First-principles data

When the (11-20) surface of La2SbSe (R-3m) (6.6 Å film) is calculated with HSEsol, the theoretical band gap is 0.00 eV.

We ran DFT (PBEsol) on GaBP₂ (Cmmm) and found that its longitudinal speed of sound in a polycrystal is 7.319 km/s, its transverse speed of sound in a polycrystal is 4.253 km/s and its elastic Debye temperature is 553.0 K.

When W replacing vanadium in AlB2-type VB₂ (1 out of 8) is calculated with r2SCAN+SOC, the substitution energy is 2.03 eV.

When Pt7Pd2 (P-31m) is calculated with DFT (PBEsol), the bulk modulus is 272 GPa.